Q: What does r2SCAN+rVV10 give for WF6 adsorbed on hydroxylated monoclinic HfO2(001), with 7.6 bridging OH per nm² (coverage 0.95 per nm², intact)?
A: The d$_{min}$(F_ads-Hf_surf) is 2.18 Å, the d$_{min}$(W_ads-O_surf) is 1.92 Å, the closest H···F hydrogen-bonding contact, surface O-H as donor is 1.68 Å and the maximum adsorption-induced W–F bond length change is 0.242 Å.